DFT results

HSE06 on r²SCAN geometries run on amorphous In-Zn oxide (In:Zn = 2:1), O atom (bonded to 2 In and 2 Zn; 2.55 Å from the defect) at an O vacancy (charge 0; the missing O was bonded to 4 In; nearest metals In at 1.4 Å, In at 2.0 Å, In at 2.4 Å, In at 2.8 Å and Zn at 3.7 Å) (remark: such values missed their lab check; a learned potential made the glass) finished: ¹⁷O quadrupolar coupling constant C_Q = 2.94 MHz
PBE0-D3(BJ)//ωB97X-D3(BJ) run on homogeneous gas reaction in which Nb(CH3)3Cl2 and Zn(C2H5)2 swap ligands to yield Nb(C2H5)(CH3)2Cl2 and Zn(C2H5)(CH3) (remark: not checked against measurements; a lower saddle may exist) finished: ΔH‡ (298 K, singlet path, vs. separated reactants) = 18.2 kJ/mol
B3LYP-D4/C-PCM run on transition state in the aqueous oxidation of the Ge-H bond of Ge(SiH3)3-H (a cluster model of SiGe) by H2SO5, 3 further explicit waters, etchant at 1 mol/L, its parts already together, one-step oxidation; at this point: Ge-O forms, H-O forms, Ge-H breaks, O-O breaks and 2 H transfers finished: length of the Ge–H bond to the leaving group = 1.634 Å, imaginary frequency magnitude = 787 cm⁻¹, length of the partially formed Ge-O bond = 3.024 Å, angle between the forming bond and the leaving-group bond = 10 degrees
ωB97M-V//r²SCAN+rVV10 run on C2H2 at the mono-H-terminated Si(111) surface, one H per topmost Si, coverage 0.87 per nm², intact (remark: not checked against measurements) finished: binding energy to the surface (negative if bound) = -0.13 eV
PBEsol + Kubo-Greenwood run on Co2Si [Pnma], randomly distributed Co vacancies, 3.1 per 100 lattice sites, or 5% of the Co sites, begun with parallel moments, atoms at rest, averaged over directions (remark: may be somewhat high, as the method gives the perfect crystal a resistivity too; unreliable and perhaps mostly an artifact, as the method gives even the perfect crystal a sizable resistivity; the host has few or slow carriers, so it may be off severalfold; functionals differ widely on it; any ferromagnetism of this host is weak, and may not be real) finished: single-spin-channel residual resistivity ρ0 (spin parallel to the initial magnetisation) = 200 μΩ-cm, residual resistivity ρ_↓ of the spin channel antiparallel to the initial magnetic moments = 250 μΩ-cm
RPBE + defect scattering theory run on Al5Mo [R-3c], vacancy–N complex (V_Al–N_i), vacancy on the 18e Al site (remark: not checked against measurements; probably only metastable against splitting into two defects) finished: orientationally averaged specific residual resistivity (dilute limit) = 31.6 μΩ cm per at.%
LAK ΔSCF on r²SCAN geometries run on a-GaZnO (Ga:Zn = 5:1), Ga atom (neighbours O at 1.82, 1.84, 1.89 and 1.90 Å; nearest metal Ga at 3.06 Å; 2.35 Å from the defect) at interstitial H (charge +1; as a hydroxyl; nearest metals Ga at 2.4 Å, Ga at 2.5 Å, Ga at 2.7 Å, Ga at 3.1 Å and Ga at 3.4 Å) (remark: not checked against measurements; a learned potential made the glass; includes a lasting rearrangement of the glass; without the cell's charged background, about 0.2 eV higher per unit of positive charge) finished: Ga 2p chemical shift in binding energy, referenced to the average of all Ga sites in the defect-free film = 0.56 eV
DFT (PBEsol) run on single Pt adatom on the Ag(100) surface (remark: the same calculation in r2SCAN+rVV10 missed its lab check on metal adatoms) finished: ΔE_ads from the free atom (negative = exothermic) = -4.878 eV
rev-vdW-DF2 run on adsorbed XeF2 on bare Ta(110), coverage 0.81 per nm², reacted: split into Xe (unbound) and 2 × F (on Ta), 2 Xe-F bonds opened finished: shortest adsorbate–surface F–Ta distance = 2.21 Å
rev-vdW-DF2 run on dissociation step O2(a) → 2 O(a) over Ir(211) with a Cp ligand density of 1.6 nm⁻², 1.82 nm² cell (remark: this method missed its lab check on clean surfaces' barriers; the clean surface's value is doubtful; the clean surface's cell may differ in width) finished: transition-state destabilisation relative to the clean surface, both energies referenced to the gas (positive = less stable) = -0.04 eV
DFT (r2SCAN) run on monoclinic O2Zr, As at the O position (AsO), on the O site with 3 Zr neighbours at a mean 2.09 Å, net spin 1 μB at charge +6 and 0 μB at charge +5, in a metastable form at charge +5 (remark: it has rearranged away from the named sites; one charge is never the lowest (negative U); an unsure charge correction; such energies were too low in their lab check) finished: Eem^vert (e⁻ capture, initial q = +6) = 2.36 eV
HSE06 (partly with r²SCAN force constants) + T-matrix run on 4H-CSi, Ru at the C position (RuC), 4H polytype, quasi-cubic (k) C site, neutral (remark: not checked against measurements; from a small supercell, whose images affect the defect strongly; rough, as it relaxed to another structure than r2SCAN's; that move may be an artifact of one k-point) finished: lowest resonance frequency of phonon scattering from scattering phase shifts, sharp and broad resonances alike = 3.5 THz
r²SCAN on HSE06 geometries run on HfZrO4 [Pc], F on O's site next to Ti on Hf's site, polar orthorhombic phase, Hf and Zr in alternate (001) planes, charge 0, spin 1/2, on the O site with 2 Hf and 1 Zr at a mean 2.11 Å, about C1 symmetry, nucleus: Ti with 6 O at 2.02 to 2.43 Å and 1 F at 2.15 Å, part of the defect and with the most spin (remark: transition-metal guests' couplings missed their lab check; much of the isotropic part may be the PAW potential's error; the orbital term is left out, and may be large; in a test radical the isotropic part was over 25% off the all-electron value) finished: isotropic part of the ⁴⁷Ti hyperfine tensor = 26.3 MHz
DFT (r2SCAN) run on OZn [P6_3mc], (0001) surface, wurtzite structure, 20.9 Å slab, with a stepped cut in a cell of 6.48 × 6.48 Å at 60°, on one of the slab's two faces, for the O atom 0.25 Å below the outermost atom (remark: may depend on the slab's thickness) finished: Bader effective charge Q = -1.20 e, shortest O-Zn interatomic distance = 1.866 Å
transition-state theory on PBEsol run on single O adatom on the Zr(0001) surface (remark: the same calculation in r2SCAN+rVV10 missed its lab check on barriers) finished: Γ_hop per path in the easiest direction at 25 °C = 0.086 s⁻¹, Γ_hop per path in the easiest direction at 100 °C = 56 s⁻¹, Γ_hop per path in the easiest direction at 250 °C = 90000 s⁻¹, Γ_hop per path in the easiest direction at 400 °C = 5.4e+06 s⁻¹
r²SCAN+rVV10//rev-vdW-DF2 run on the reaction Hf(NH2)I4* → Hf(NH2)I3* + I* on Hf/N-terminated HfN(100) (remark: this method puts whole depositions too far uphill) finished: reaction energy relative to isolated adsorbed species, without coadsorbate interactions = -1.03 eV
r²SCAN+rVV10 run on wurtzite GaN co-doped with Zn (16.7% of cation sites) and Ti (16.7% of cation sites), (0001) film at -2% biaxial strain, one quasi-random Ga32Zn8Ti8N48 cell, uniform polarization reversal through the layered hexagonal structure finished: saddle-point volume per cation site = 22.26 Å³, c/a ratio at the transition state = 1.652, calculated band gap Eg (at the transition state) = 1.55 eV
LAK on r²SCAN geometries run on reduced-density amorphous InGaZnO4 (ρ = 4.75 g cm⁻³), Zn atom (bonded to 4 O; 2.67 Å from the defect) at an O vacancy (charge +2; the missing O was bonded to 1 In, 1 Ga and 2 Zn; nearest metals Zn at 1.9 Å, Ga at 2.2 Å, In at 2.6 Å, Zn at 2.7 Å and Zn at 3.0 Å) (remark: such values missed their lab check; a learned potential made the glass; includes a lasting rearrangement of the glass) finished: C_Q(⁶⁷Zn) = -31.7 MHz
DFT (r2SCAN) run on a-In–Ga–Zn–O with cation ratio In:Ga:Zn = 2:1:3, O atom (bonded to 4 Zn; 2.93 Å from the defect) at interstitial H (charge -1; as H on metal; nearest metals Zn at 1.7 Å, Zn at 1.7 Å, Zn at 2.6 Å, Zn at 2.7 Å and Zn at 3.0 Å) (remark: such values missed their lab check; a learned potential made the glass; usually not the lowest form at this charge; includes a lasting rearrangement of the glass) finished: ¹⁷O quadrupolar coupling constant C_Q = 1.35 MHz, EFG asymmetry parameter η = 0.86
hybrid DFT (HSE06) run on Mg-doped wurtzite ZnS with Mg on 25% of cation sites, stress-free, one quasi-random Zn36Mg12S48 cell (remark: not checked against measurements) finished: electromechanical coupling coefficient k_t² = 0.9 %
RPBE ΔSCF on r²SCAN+rVV10 geometries run on bare cubic TaN(100), distorted, surface Ta atom (bonded to 5 N, and to C of the adsorbate; 0.6 Å below the adsorbate-free surface's top heavy atom; one of 2 alike) beside intact adsorbed benzene, coverage 0.65 per nm² (remark: its lab check passed, but had no case like this; the thin slab distorts; the surface is metastable, as it has a lower form; the slab is probably too thin, so it may be 0.4 eV off) finished: ΔBE(Ta 4f7/2) vs. the substrate peak = -0.25 eV
DD-PBE0 on HSE06 geometries run on zinc-blende AsGa, Ir at the Ga position (IrGa), charge 0, spin 1, about Cs symmetry, nucleus: As with 1 Ir at 2.41 Å and 3 Ga at 2.46 to 2.47 Å, 2.41 Å from the atom with the most spin (remark: the ground state is unsure; the isotropic part lacks core polarization) finished: isotropic part of the ⁷⁵As hyperfine interaction = 98.8 MHz, ⁷⁵As anisotropic hyperfine constant b (A∥ = a + 2b) = 17.6 MHz
hybrid DFT (HSE06) run on As dangling bond (backed by two Ga and one In) with O in place of the As near the interface of Al2O3 on In0.5Ga0.5As(110), 0.6 Å into the In0.5Ga0.5As from interface 1, the upper (110) face of In0.5Ga0.5As against Al2O3 (remark: one site in one model) finished: M_tot (spin) for charge state +1 = 1 μ_B, shortest bond length of the O atom, to Ga, charge state +1 = 1.930 Å, partial charge of the oxygen atom from intrinsic atomic orbitals, charge state +1 = -0.77 e, Hirshfeld spin on the main spin-bearing atom, As, q = +1 = 0.71 μ_B
r²SCAN on HSE06 geometries run on beta-Ga2O3 [C2/m], vacancy–In complex (VGa–InGa), charge -2, spin 1/2, on the Ga site with 4 O at a mean 1.84 Å and the Ga site with 6 O at a mean 2.00 Å, about Cs symmetry, nucleus: Ga with 6 O at 1.87 to 2.19 Å, part of the defect, 6.53 Å from the atom with the most spin (remark: the isotropic part lacks core polarization; in a test radical the isotropic part was over 25% off the all-electron value) finished: isotropic hf interaction constant a of ⁶⁹Ga = -1.25 MHz, ⁶⁹Ga anisotropic hyperfine parameter b (A∥ = a + 2b) = 0.09 MHz
optB88-vdW//rev-vdW-DF2 run on the reaction Si2H6* → 2 SiH3* on Ni/Si-terminated NiSi(111) precovered with 1.9 dmap per nm², 1.54 nm² cell, dmap: 1-dimethylamino-2-propoxide (remark: not checked against measurements; an adsorbed state may be short-lived; the layer has a lower arrangement that the search missed) finished: reaction energy relative to isolated adsorbed species, without coadsorbate interactions = -1.54 eV
ωB97X-D3(BJ) run on the gas-phase protolysis MoO2I2 + HN(CH3)2 → MoO2(N(CH3)2)I + HI finished: internuclear separation of the reacting Mo–I bond in the first reactant = 2.57 Å, Mayer bond order of the first reactant's reacting molybdenum–iodine bond = 1.12, Mo Hirshfeld charge (first reactant) = 0.75 e, H–N bond length (reacting bond, second reactant) = 1.01 Å, H–N Mayer bond order in the second reactant (reacting bond) = 0.98
DFT (r2SCAN) run on a-In–Ga–Zn–O with cation ratio In:Ga:Zn = 5:1:3, O atom (neighbours Ga at 1.88 Å (which has 4 O), Zn at 1.89 Å (3 O), Zn at 1.93 Å (4 O); 2.51 Å from the defect) at an O vacancy holding one H (charge -1; as H on metal; the missing O was bonded to 2 In and 2 Zn; nearest metals In at 1.7 Å, In at 2.0 Å, Zn at 2.3 Å, Zn at 2.9 Å and Ga at 3.6 Å) (remark: not checked against measurements; a learned potential made the glass; it may ionize in a larger cell; metals trap two of the electrons, and in HSE06 such forms are almost never as stable as charge +1; without the cell's charged background, about 0.2 eV higher per unit of positive charge; with the core hole its sign may differ) finished: ΔEB(O 1s, initial state) with respect to the pristine-film O average = -0.37 eV, initial-state O 1s core-level shift (CLS) from the same atom's binding energy in the pristine structure = -0.82 eV
ωB97M-V/SMD//B3LYP-D4 run on aqueous Hf(OH)F2-OHf(OH)3 + HF reaction (Hf–O cleavage, HfO2 cluster model), 3 further explicit waters, etchant at 1 mol/L, a path on which the metal first binds the new group (remark: this method missed its lab check; includes the metal's uptake of water; the metal may hold too few waters; forms with a further bridge, which can be much lower, were left out) finished: Eel(reactant complex) − Eel(separated reactants) = -165.4 kJ/mol, relative electronic energy of TS1 (Hf–F formation and H transfer, separated reactants set to zero) = -142.3 kJ/mol, electronic energy of the pre-cleavage intermediate bearing a new non-water ligand on the metal, referenced to the free reactants = -238.5 kJ/mol, electronic energy of TS2 (Hf-O bond cleavage) relative to the separated reactants = -171.8 kJ/mol, relative electronic energy of the product complex (separated reactants set to zero) = -191.5 kJ/mol
hybrid DFT (HSE06) run on quartz (O2Si) [P3_221], F–Al complex (F_i–Al_Si), net spin 0 μB at charge 0 and 1 μB at charge -1 (remark: the same atoms are lower as another defect; a lower electronic state was found; one vibration describes it poorly; such values missed their lab check) finished: Huang–Rhys factor on the q = 0 potential energy surface, starting from the q = -1 structure = 50, effective harmonic phonon energy of the q = 0 potential energy curve in the 0/-1 configuration coordinate diagram = 53 meV, Huang–Rhys factor on the q = -1 potential energy surface, starting from the q = 0 structure = 97, effective harmonic phonon energy of the q = -1 potential energy curve in the 0/-1 configuration coordinate diagram = 48 meV
HSE06 on r²SCAN geometries run on amorphous In-Ga-Zn oxide (In:Ga:Zn = 3:2:1), In atom (bonded to 5 O; to 6 O without the defect; 2.86 Å from the defect) at interstitial H (charge -1; as a hydroxyl; nearest metals Zn at 2.4 Å, Ga at 2.4 Å, Ga at 2.5 Å, Ga at 2.7 Å and In at 2.9 Å) (remark: such values missed their lab check, which had only other elements; a learned potential made the glass; metals trap two of the electrons, and in HSE06 such forms are almost never as stable as charge +1; includes a lasting rearrangement of the glass) finished: ¹¹⁵In quadrupolar coupling constant C_Q = -320 MHz
r²SCAN+rVV10//rev-vdW-DF2 run on MoI4 adsorbed on the Cl-precovered (8.1 nm⁻²), Si-terminated (112) surface of tetragonal MoSi2, 1.24 nm² cell (remark: the same calculation in rev-vdW-DF2 missed its lab check on clean surfaces; the surface itself rearranges; it may split as it lands; an adsorbed state may be short-lived; the layer has a lower arrangement that the search missed; may include a further rebuilding of the surface; it binds differently on the clean surface) finished: change in adsorption energy relative to the clean surface (positive = weaker binding) = 2.91 eV
hybrid DFT (HSE06) run on single-atom K adsorbate on free-standing penta-PdSe2 monolayer (remark: a charge is only barely stable) finished: thermodynamically stable charge state with the Fermi level at mid-gap = 1 e, stable charge state, max. = 1 e, stable charge state, min. = -1 e